Q: What does GGA-PBE give for ZrTi2GeO8 (P2) (+3% uniaxial strain along [010], other dimensions held)?
A: The total energy per atom referenced to zero strain is 8.470 meV/atom and the uniaxial tensile stress (negative in compression) is 7.367 GPa.

Task: estimate the GFN1-xTB (tight binding) result for beta-Sn (I4₁/amd) (+2% biaxial (001) strain at constant perpendicular cell length).
Answer: total energy per atom referenced to zero strain 14.04 meV/atom and average in-plane stress (σ_xx + σ_yy)/2 (tensile > 0) 4.854 GPa

Task: estimate the MACE-MPA-0 (machine-learned potential) result for PdNi3 (C2/m) (+0.8% uniaxial strain along [001]).
Answer: total energy per atom referenced to zero strain 0.318 meV/atom and uniaxial tensile stress (negative in compression) 1.064 GPa

Task: estimate the r2SCAN meta-GGA result for alpha-NaAlO2 (R-3m) (+1% uniaxial strain along [1-100]).
Answer: total energy per atom referenced to zero strain 0.924 meV/atom and uniaxial tensile stress (negative in compression) 3.129 GPa

Task: estimate the PET-OMat-S (machine-learned potential) result for CaLa2FeO6 (R-3) (+1% uniaxial strain along [0001], other dimensions held).
Answer: total energy per atom referenced to zero strain 0.648 meV/atom and uniaxial tensile stress (negative in compression) 1.482 GPa

Task: estimate the PET-OMat-S+D3(BJ) (machine-learned potential) result for ordered WS₁.₂₅Se₀.₇₅ (Pm) (+1% biaxial strain parallel to (001)).
Answer: total energy per atom referenced to zero strain 2.823 meV/atom and average in-plane stress (σ_xx + σ_yy)/2 (tensile > 0) 2.406 GPa

Task: estimate the GGA-PBEsol result for PbCaTi₂O₆ (R3m) (-3% biaxial (0001) strain at constant perpendicular cell length).
Answer: total energy per atom referenced to zero strain 29.33 meV/atom and average in-plane stress (σ_xx + σ_yy)/2 (tensile > 0) -13.69 GPa

Task: estimate the MACE-MPA-0 (machine-learned potential) result for LiCuVO4 (Imma) (-3% biaxial strain in the (010) plane).
Answer: total energy per atom referenced to zero strain 8.844 meV/atom and average in-plane stress (σ_xx + σ_yy)/2 (tensile > 0) -4.550 GPa

Q: What does RPBE give for ordered PbS₀.₆Se₀.₄ (R3̄m) (+3% biaxial strain parallel to (0001))?
A: The total energy per atom referenced to zero strain is 11.49 meV/atom and the average in-plane stress (σ_xx + σ_yy)/2 (tensile > 0) is 2.064 GPa.

Q: What does MACE-MPA-0 (machine-learned potential) give for TaAs (I41md) (+0.5% biaxial strain in the (001) plane)?
A: The total energy per atom referenced to zero strain is 1.136 meV/atom and the average in-plane stress (σ_xx + σ_yy)/2 (tensile > 0) is 2.087 GPa.

Task: estimate the AIREBO (force field) result for a 2D slab of C (uniaxial strain ε_yy = +2%, y in-plane and ⊥ shortest lattice vector).
Answer: total energy per atom referenced to zero strain 9.871 meV/atom and 2D uniaxial stress σ (positive in tension) 6.428 N/m

Task: estimate the MACE-MPA-0 (machine-learned potential) result for Li₂MnF₆ (P3̄m1) (+2% biaxial (0001) strain at constant perpendicular cell length).
Answer: total energy per atom referenced to zero strain 3.131 meV/atom and average in-plane stress (σ_xx + σ_yy)/2 (tensile > 0) 2.176 GPa

Task: estimate the GGA-PBE result for CuAu-ordered Ga₀.₅Al₀.₅N (-1.5% biaxial strain parallel to (110)).
Answer: total energy per atom referenced to zero strain 4.362 meV/atom and average in-plane stress (σ_xx + σ_yy)/2 (tensile > 0) -4.167 GPa

Q: What does PET-OMat-S (machine-learned potential) give for MoCo (R3̄m) (+1.5% biaxial (0001) strain at constant perpendicular cell length)?
A: The total energy per atom referenced to zero strain is 9.011 meV/atom and the average in-plane stress (σ_xx + σ_yy)/2 (tensile > 0) is 7.096 GPa.

Task: estimate the PET-MAD-S 1.6 (machine-learned potential) result for δ-TiH₂ (Fm3̄m) (uniaxial strain ε = +1.2% along [111]).
Answer: total energy per atom referenced to zero strain 0.367 meV/atom and uniaxial tensile stress (negative in compression) 1.377 GPa

Task: estimate the GGA-PBE result for pyrochlore Y₂Hf₂O₇ (Fd3̄m) (uniaxial strain ε = +1% along [110]).
Answer: total energy per atom referenced to zero strain 0.879 meV/atom and uniaxial tensile stress (negative in compression) 2.307 GPa